DFT results

* ordered W0.5Mo0.5N [Pmm2], -3.6% uniaxial strain along [001]: DFT-PBEsol V/N 9.8 Å³/atom
* HfSn3S3Se5 [Pm], -2.25% biaxial strain in the (001) plane: SevenNet-0+D3(BJ) (machine-learned potential) V/N 23.8 Å³/atom
* CdGeCO [P3m1]: r2SCAN+rVV10 density of states within about 0.2 eV of the Fermi energy 0.590 states/eV per atom, mean Fermi velocity ⟨v_F⟩ 3.199 10⁵ m/s
* Sn7Si5 [P3m1], at 0.5 GPa: DFT-PBE V/N 29.4 Å³/atom